Simulation summary

[hybrid DFT (HSE06)] TiIn3C3 in No. 194, on the lattice of ScIn3C3: magnetization M = 0.14 μ_B/atom